Within HSE, ZnSiN$_{2}$ (102) (I-42d) (outermost layer N, subsurface Zn$_{2}$Si$_{2}$N$_{2}$, from the bulk band edges) is found to have an electron affinity of 2.58 eV.

Within r²SCAN, TaVO$_{5}$ (100) (P4/n) (outermost layer O, subsurface O and TaVO, from the bulk band edges) is found to have an electron affinity of 5.78 eV.

Within HSE, Sr$_{2}$B$_{2}$O$_{5}$ (001) (P2$_{1}$/c) (outermost layer O, subsurface O and B, from the bulk band edges) is found to have an electron affinity of 0.68 eV.

ZrP$_{2}$S$_{8}$ (001) (P-4n2) (outermost layer S, subsurface a half-occupied layer of S, P and S, from the bulk band edges) was studied in HSE, where its electron affinity equals 4.42 eV.

The (11-20) surface of Mg3IrO6 (R-3) (ending in O over Mg, from the bulk band edges) was studied in r²SCAN, where its electron affinity equals 5.54 eV.

Within r²SCAN+rVV10, HgCd$_{4}$Te$_{5}$ (11-20) (R3m) (outermost layer HgCd$_{4}$Te$_{5}$, subsurface HgCd$_{4}$Te$_{5}$, from the bulk band edges) is found to have an electron affinity of 4.73 eV.

Within r²SCAN, the (001) surface of beta-Cu2V2O7 (C2/c) (ending in Cu over O, from the bulk band edges) is found to have an electron affinity of 5.61 eV.

Bi$_{4}$MnS$_{7}$ (31-1) (C2/m) (outermost layer S, subsurface Bi, from the bulk band edges) was studied in HSE, where its electron affinity equals 3.73 eV.

Within r²SCAN, the (10-11) surface of Ba4IrO6 (R-3c) (ending in half a plane of O over half a plane of Ir, half a plane of O and Ba, from the bulk band edges) is found to have an electron affinity of 2.86 eV.

The (0001) surface of Ba5Mn3O12F (P63/m) (ending in half a plane of Ba over 3 O, from the bulk band edges) was studied in r²SCAN+U, where its electron affinity equals 2.14 eV.

Ga$_{4}$Sb$_{3}$As (100) (P-43m) (outermost layer a half-occupied layer of Sb, subsurface 2 Ga, from the bulk band edges) was studied in HSE, where its electron affinity equals 4.45 eV.

The (010) surface of Ti3O3N2 (Cmcm) (ending in 2 O over 2 Ti, from the bulk band edges) was studied in r²SCAN, where its electron affinity equals 4.83 eV.

Within r²SCAN+U, Ca$_{4}$MnF$_{10}$ (10-11) (R-3m) (outermost layer F, subsurface F, Ca, F, Ca, F, F and Mn, from the bulk band edges) is found to have an electron affinity of 2.21 eV.

elpasolite Cs$_{2}$LiLuCl$_{6}$ (111) (outermost layer a half-occupied layer of Li, subsurface CsCl$_{3}$, from the bulk band edges) was studied in HSE, where its electron affinity equals 0.69 eV.

Within HSE, the (111) surface of BaSr5Te6 (C2/m) (ending in Sr2Te2 over BaSrTe2, from the bulk band edges) is found to have an electron affinity of 2.51 eV.

Within HSE, the (001) surface of Ba3NbP3O (Pnma) (ending in Ba3P over 2 P, from the bulk band edges) is found to have an electron affinity of 1.75 eV.

C$_{10}$H$_{8}$O$_{6}$Zn (010) (C2/c) (outermost layer 2 H, subsurface 2 O, from the bulk band edges) was studied in r²SCAN+rVV10, where its electron affinity equals 3.36 eV.

MgCd$_{3}$O$_{4}$ (210) (P-43m) (outermost layer Cd (out of MgCd), subsurface O, a half-occupied layer of Cd and O, from the bulk band edges) was studied in HSE, where its electron affinity equals 4.21 eV.

Within HSE, the (010) surface of SrHfO3 (Cmcm) (ending in Sr2O2 over O, from the bulk band edges) is found to have an electron affinity of -0.52 eV.

Cu$_{2}$ZnSiTe$_{3}$S (11-1) (Cm) (outermost layer Cu, subsurface Te, from the bulk band edges) was studied in r²SCAN, where its electron affinity equals 4.50 eV.

melilite-type Sr$_{2}$CoGe$_{2}$O$_{7}$ (100) (outermost layer O, subsurface Sr, from the bulk band edges) was studied in HSE, where its electron affinity equals 3.08 eV.

Within r²SCAN, CaGeSiO$_{5}$ (011) (C2/c) (outermost layer O, subsurface 2 O and CaO, from the bulk band edges) is found to have an electron affinity of 2.74 eV.

Within HSE, CaNi(CO$_{3}$)$_{2}$ (0001) (R-3) (outermost layer a half-occupied layer of Ni, subsurface CO$_{3}$, from the bulk band edges) is found to have an electron affinity of 2.30 eV.

LaF$_{3}$ (0001) (P6$_{3}$/mmc) (outermost layer F, subsurface LaF, from the bulk band edges) was studied in r²SCAN, where its electron affinity equals 2.14 eV.